With B3LYP-D4/C-PCM, we obtain for TS-1 of the aqueous oxidation of the Al–Sb bond of AlCl2(H2O)–SbH2 (cluster representing AlSb) by H2O2 (3 further explicit waters, etchant at 1 mol/L, multistep oxidation; at this point: Al-O forms) a d(Al–Sb) for the bond to the leaving group of 2.662 Å, an imag. freq. (abs. value) of 74 cm^-1, a forming Al–O bond distance of 2.529 Å and an angle between the forming bond and the leaving-group bond of 81 °.
With B3LYP-D4/C-PCM, we obtain for the second transition state of Al-Sb bond breaking during aqueous etching of AlSb with HF (modeled by the AlCl2(H2O)-SbH2 cluster) (3 further explicit waters, etchant at 1 mol/L, a path on which the metal first binds the new group; at this point: Al-Sb breaks and 2 H transfers) a d(Al–Sb) for the bond to the leaving group of 2.802 Å and an imag. freq. (abs. value) of 1179 cm^-1.